DFT results

[r²SCAN+rVV10] a free-standing (101) film of 8 cation layers cut from polar orthorhombic (Pca21) Hf0.5Zr0.5O2, polar axis c, Hf and Zr in alternate planes, with 3 H2O taken up on each face per 37 Å² cell (remark: not checked against measurements; it may have no barrier to the lower form; sensitive to the arrangement of H; only metastable): vacuum level at the polarization's positive face minus that at its negative face = -2.56 eV
[r²SCAN with half a core hole] low-density a-InGaZnO₄ model with ρ = 4.75 g·cm⁻³, O atom (neighbours In at 2.00 Å (which has 5 O), In at 2.07 Å (6 O), In at 2.09 Å (5 O)), quenched sample no. 5, free of defects, convolved with a 1 eV broadening function, energies calibrated on the observed peak of ZnO (remark: not checked against measurements; a learned potential made the glass): peak cross-section of the O K-edge absorption (1st of 3 peaks) = 0.97 Mb, peak cross-section of the O K-edge absorption (2nd of 3 peaks) = 0.80 Mb, peak cross-section of the O K-edge absorption (3rd of 3 peaks) = 0.84 Mb
[rev-vdW-DF2] reaction Ti(N(CH3)2)2Cl2* → Ti(CH3NCH2)(N(CH3)2)Cl2* + H* on Al-terminated γ-TiAl(110) precovered with 3.7 CH3CH(CH2)CH3 per nm², A = 1.37 nm² (remark: this method missed its lab check on clean surfaces' barriers; the surface itself rearranges; the barrier may be too high, as the path starts above the reactants' lowest state; the layer rearranges into a higher form than its reference, and a lower one may exist; may include a further rebuilding of the surface): activation barrier from the adsorbed reactant = 2.07 eV
[LDA] wurtzite-phase AlN in which arsenic occupies 8.33% of the anion positions, zero stress, Al₄₈N₄₄As₄ supercell, homogeneous polarization switching via the layered hexagonal phase (remark: the same calculation in r2SCAN+rVV10 missed its lab check; real films switch at far lower fields): intrinsic coercive field from the path's steepest slope (forward) = 59.3 MV/cm, intrinsic coercive field from the path's steepest slope (backward) = 59.3 MV/cm
[r²SCAN on HSE06 geometries] c-elemental silicon, pair made of a substitutional Pt impurity and Na at an interstitial site (Pt_Si–Naᵢ), charge 0, spin 1/2, about C1 symmetry, nucleus: Pt with 4 Si at 2.32 to 2.38 Å and 1 Na at 2.67 Å, part of the defect and with the most spin (remark: the ground state is unsure): net spin on the atom (in its Voronoi cell) = 0.195 electrons
[r²SCAN] O vacancy with added 2 F near the interface of HfO2/SiO2 on Si(001), 0.1 Å into amorphous SiO₂ from interface 1, the upper Si(001) face against SiO₂ (remark: one site in one model; shallow levels aren't counted): stable charge across the gap of Si = 0.00 e
[r²SCAN+rVV10] Zn at the CSL interface of Mo(110) with two graphene layers, most compressed Mo site, substitutional, solute density 1 per 1.12 nm², matching ratio 16:22 surface cells, θ = 6.2°, graphene strain of -0.1% and -2.6% (remark: not checked against measurements; an idealized interface, with no sites tried inside the graphene): segregation energy from a substitutional site in bulk Mo (negative if bound) = -0.19 eV
[PBEsol] CaF2 (space group Fm-3m), Cd migration by the vacancy mechanism, path: the lowest for long-range travel, on Ca's site, paired with a vacancy of Ca, charge -2 (remark: a rival form or path lies close; not checked against measurements): migration volume (positive if pressure raises the barrier) = 11.0 Å³, slope of the migration barrier with tensile biaxial strain in the (001) plane (minimum over orientations) = -158 meV/%, slope of the migration barrier with tensile biaxial strain in the (001) plane (maximum over orientations) = 7 meV/%, slope of the migration barrier with tensile strain under uniaxial stress along [110] (minimum over orientations) = -59 meV/%, slope of the migration barrier with tensile strain under uniaxial stress along [110] (maximum over orientations) = 63 meV/%
[LAK ΔSCF on r²SCAN geometries] amorphous ZrO2 between TiN(001) electrodes with 5.2 more O per nm², added O atom (bonded to 5 Ti at 2.10 to 2.22 Å; 2.3 Å into the electrode from the electrode's outer plane) at interstitial O (2.3 Å into the electrode from the electrode's outer plane) in a stack (remark: atoms' shifts narrowly missed their lab check; one small model of the interface; includes a wider rearrangement of the stack; atoms move off their sites; the shift's zero is unsure by a few tenths of an eV; includes this model's interface dipole): core-level O 1s binding-energy shift (relative to the mean line 3 to 5.5 Å from the metal in the amorphous ZrO2 without the defect) = 0.99 eV
[harmonic transition-state theory on rev-vdW-DF2] the reaction BH3* → BH2* + H* on Mo(321) precovered with 16.2 B per nm², 1.11 nm² cell (remark: this method missed its lab check on clean surfaces' barriers; the barrier may be too high, as the path starts above the reactants' lowest state; the surface itself rearranges; the layer rearranges into a higher form than its reference, and a lower one may exist; the search may have missed a lower arrangement of the layer): log10 of the forward rate constant in s⁻¹ (200 °C) = 7.0, log10 of the forward rate constant in s⁻¹ (300 °C) = 8.1, log10 of the forward rate constant in s⁻¹ (400 °C) = 8.9, log10 of the backward rate constant in s⁻¹ (300 °C, per site at unit coverages) = 6.5, log10 of the reaction probability per collision from the gas (300 °C) = 0.0
[HSE06 on r²SCAN geometries] amorphous mixed oxide of indium, gallium and zinc in the atomic proportions 3:1:1, O atom (bonded to 3 In and 1 Ga; 2.77 Å from the defect) at interstitial H (charge -1; as H on metal; nearest metals Zn at 1.6 Å, In at 2.3 Å, In at 2.6 Å, Zn at 3.7 Å and Ga at 3.7 Å) (remark: such values missed their lab check; a learned potential made the glass; usually not the lowest form at this charge; includes a lasting rearrangement of the glass): quadrupole coupling C_Q of ¹⁷O = -1.86 MHz
[r²SCAN] Cu-on-Ga substitutional defect near the amorphous HfO₂/amorphous InGaZnO₄ heterointerface, d_int = 3.1 Å (in a-InGaZnO₄, from interface #1) (remark: one site in one model): transition level above valence band of amorphous InGaZnO4 (0/-1) = 1.09 eV
[rev-vdW-DF2] the reaction IrCl3* → IrCl2* + Cl* on Si-terminated IrSi(011) (axes b < a < c) precovered with 19.1 Ir per nm², 1.57 nm² cell (remark: this method missed its lab check on clean surfaces' barriers; the surface itself rearranges): energy of the transition state relative to the gas-phase reactant = -6.08 eV
[PBEsol on r²SCAN geometries] intermetallic OsAl (space group Pm3̄m), Ca diffusing by the vacancy mechanism, on the Al sublattice, in a pair with one Al vacancy (remark: not checked against measurements; in the lowest pair an atom of Os has filled the Al vacancy and left its own site empty): solute-vacancy binding energy (positive if they attract) = 0.77 eV
[LAK on r²SCAN geometries] cerium-doped cubic SrTiO₃ (space group Pm-3m), 6.25% Ti-site substitution, 1.0×10²¹ cm⁻³, non-SOC calculation, ordered array of neutral impurities, host at its undoped r2SCAN lattice constants (remark: not checked against measurements; forms that distort the whole host were lower): dopant scattering potential for electrons (rms matrix element times cell volume, between states 0.80 Å⁻¹ apart and 0.09 eV from the band edge) = 120 eV Å³
[RPBE//r²SCAN+rVV10] (011̄2) InF₃ surface, ligand transfer F* + NbCl5 → Cl* + NbFCl4, which hands Cl to a top In atom (originally bonded to 6 F), cell area 1.17 nm² (remark: not checked against measurements): adsorption energy before reaction (negative if bound) = -0.47 eV, reaction energy (from the separated reactants to the separated products) = -0.48 eV
[r²SCAN] niobium at the coincidence interface joining Ru(0001) to β-Si₃N₄(0001), minimum-energy site, areal solute density 1/1.58 nm⁻², commensurate 25:3 surface cells, θ = 30°, ε(Si₃N₄) = 2.6%, 2.6% (remark: an idealized interface, with no sites tried inside the Si3N4): shortest Nb-N distance from the solute = 2.07 Å, shortest Nb-Ru distance from the solute = 2.67 Å, Bader charge of the Nb solute = 1.49 e, Hirshfeld magnetic moment of the Nb solute = 0.00 μB, Voronoi volume of the Nb solute = 15.2 Å³
[HSE06] zinc-blende GaP (space group F-43m), vacancy of Ga next to interstitial H, charge 0, spin 1, about C3v symmetry, nucleus: P with 1 H at 1.41 Å and 3 Ga at 2.36 Å, 3.94 Å from the atom with the most spin (remark: the isotropic part lacks core polarization): isotropic ³¹P hyperfine coupling a = -12.5 MHz, axial ³¹P hyperfine coupling b (A∥ = a + 2b) = -1.01 MHz
[RPBE on rescaled r²SCAN geometries] osmium (Os) (space group P6₃/mmc), substrate-free layer, 1.08 nm thick, parallel to the (0001) plane, slab of 5 atomic layers, ordered Cl adlayer (7.7 atoms/nm²) on the top surface (remark: not checked against measurements; the adsorbed atoms are so close that they probably repel and overlap): adsorption energy per Cl atom (against ½ Cl2, negative if bound, without zero-point energy) = -1.15 eV
[RPBE//r²SCAN+rVV10] β-ZrF₄(100) with one ZrF₄ adunit, reaction Zr(acnac)3* + F* → ZrF(acnac)3(g) (acnac = 4-iminopent-2-en-2-olate) at the added Zr atom (originally bonded to 6 F), cell area 1.54 nm² (remark: not checked against measurements; a state may be metastable): desorption energy of the etch product = 0.13 eV
[transition-state theory with Eckart tunneling on r²SCAN-D4//ωB97X-D3(BJ)] reaction of BHCl₂ with H₂ to form BH₂Cl and HCl in the gas phase (remark: the same calculation in ωB97M-V missed its lab check on rates): log10 of the rate constant in cm³ molecule⁻¹ s⁻¹ (100 °C, high-pressure limit) = -29.6, log10 of the rate constant in cm³ molecule⁻¹ s⁻¹ (200 °C, high-pressure limit) = -25.8, log10 of the rate constant in cm³ molecule⁻¹ s⁻¹ (300 °C, high-pressure limit) = -23.3, log10 of the rate constant in cm³ molecule⁻¹ s⁻¹ (400 °C, high-pressure limit) = -21.6
[ωB97X-D3(BJ) (ωB97X-V for some structures)] gas-phase ligand exchange MoCp(CO)2(NO) + Al(CH3)3 → Mo(CH3)(CO)2(NO) + Al(CH3)2Cp: activation entropy at 298 K and 1 bar (from separated reactants, singlet path) = -190.2 J/(mol K), zero-point contribution to the activation enthalpy (from separated reactants, singlet path) = -3.2 kJ/mol
[r²SCAN+rVV10] α-cristobalite SiO₂(101) with a single-silanol density of 4.9 nm⁻², gain peak (mostly the B-O stretch of OH bonded to B) in the infrared difference spectrum (after less before, reacting groups only, field normal to the surface, 20 cm-1 line width) of the step B-O-H* + Hf(NMe2)4 → B-O-Hf(NMe2)3* + HNMe2 (earlier: BCl3 binds at O-H and loses Cl as HCl, then H2O replaces the grafted group's Cl with OH, releasing HCl (twice)), simulation cell of 1.6 nm² (remark: not checked against measurements; the product may have lower forms): infrared intensity gained (per cell, as that of one line of the same height) = 80 km/mol
[LAK on r²SCAN geometries] amorphous Ga-Zn oxide (Ga:Zn = 5:1), O atom (bonded to 2 Ga and 1 Zn at 1.83 to 1.99 Å), defect-free, quenched sample 6 (remark: such values missed their lab check; a learned potential made the glass): quadrupole coupling C_Q of ¹⁷O = 4.70 MHz
[PBEsol on HSE06 geometries] 4H-carborundum (space group P6₃mc), pair made of a Ga dopant on a Si site and F at an interstitial site (Ga_Si–Fᵢ), 4H polytype, charge -1, spin 1/2, on the hexagonal site of Si, about C1 symmetry, nucleus: Ga with 3 C at 1.93 to 2.00 Å and 1 F at 1.95 Å, part of the defect, 2.51 Å from the atom with the most spin (remark: this charge is never the stable one; the isotropic part lacks core polarization): isotropic ⁶⁹Ga hyperfine coupling a = -31.2 MHz, axial ⁶⁹Ga hyperfine coupling b (A∥ = a + 2b) = 16.0 MHz
[HSE06] N-on-O substitutional defect near the amorphous Al₂O₃/amorphous InGaZnO₄ heterointerface, 0.6 Å deep in the a-InGaZnO₄ layer measured from interface 2, bonded to 1 Al, 1 Ga and 1 In (remark: one site in one model): net spin moment (charge state +2) = 1 μB, length of the N atom's shortest bond, to O (charge state +2) = 1.327 Å, intrinsic atomic orbital (IAO) charge of the N atom (charge state +2) = -0.26 e, largest Hirshfeld spin of one atom, on N (charge state +2) = 0.61 μB
[PBE0-D3(BJ)/SMD//B3LYP-D4] In–N bond cleavage in In(OH)F(H₂O)-NHIn(OH)₂(H₂O) (a cluster model of InN) by HF₂⁻ in aqueous solution, 3 extra explicit H2O, [etchant] = 1 M, incoming ligand coordinates to the metal first (remark: this method missed its lab check; includes the metal's uptake of water; the metal may hold too few waters; forms with a further bridge, which can be much lower, were left out): Gibbs energy of the first transition state relative to the separated reactants (In-F forms and In-O breaks, 25 °C) = -4.4 kJ/mol
[DD-r²SCAN] corundum (aluminum(III) oxide), N dopant on an O site (N_O), overall spin moment 0 μB when the defect charge is +1, 1 μB when it is 0 (remark: the spin is unsure; a lower electronic state was found; such values missed their lab check): vertical emission energy if radiative (electron capture at charge +1) = 2.63 eV, vertical photoionization energy (hole release from charge +1) = 7.52 eV
[r²SCAN+rVV10] β-Si3N4(0001) with 6.0 NH2 and 6.0 NH per nm², band of the rock of NH2 bonded to Si (4 modes per cell) at the reacting site after the step Mo(CO)6 → Mo(CO)5* + CO, 1.5 nm² cell (remark: not checked against measurements; the product may have lower forms): infrared intensity (per cell, field normal to the surface) = 19 km/mol
[rev-vdW-DF2] the reaction Si2Cl6* → SiCl2SiCl3* + Cl* on Si-terminated C54-TiSi2(111) precovered with 3.3 (Cp) per nm², 1.82 nm² cell (remark: this method missed its lab check on clean surfaces' barriers; the barrier may be too high, as the path starts above the reactants' lowest state; the barrier may be too low, as DFT didn't follow the whole path): activation barrier from the adsorbed reactant = 1.40 eV, energy of the transition state relative to the gas-phase reactant = 0.83 eV
[r²SCAN] an O vacancy near the interface of amorphous La2O3 on amorphous SiO2, 3.1 Å into the amorphous La2O3 from interface 1 (remark: one site in one model; the glass itself may hold the carrier; a lower structure may be missing; the same calculation in HSE06 missed its lab check): transition level above valence band of amorphous La2O3 (+2/+1) = 3.06 eV
[r²SCAN on r²SCAN+rVV10 geometries] clean (001) face of HfO₂ in the monoclinic phase, O atom (in HO2; bonded to H and O, and to Hf of the surface; donating an H bond to O) of reacted H2O2 (split into HO2 (on Hf) and H (on O)), θ = 0.95 nm⁻² (remark: the surface is metastable, as it has a lower form; other products may be lower): Bader charge of O (ground state) = -0.77 e